Simulation summary

[MACE-MPA-0 (machine-learned potential)] hexagonal Cu9Ni (space group P-6m2, no. 187), [11-20] axis strained uniaxially by -2%: volume = 11.8 Å³/atom
[PW91] rhombohedral LaSb5O12 (space group R-3m, no. 166), +2.4% (0001) biaxial strain: energy relative to the unstrained cell = 10.87 meV/atom, mean in-plane stress, positive in tension = 4.982 GPa
[DFT-PBE] cubic copper (space group Fm-3m, no. 225): density of states within about 0.2 eV of the Fermi level = 0.298 states/eV per atom, mean Fermi velocity = 10.94 10⁵ m/s
[PET-OMat-S (machine-learned potential)] monoclinic NiPdPt2Si4 (space group Pm, no. 6): formation energy = -0.58 eV/atom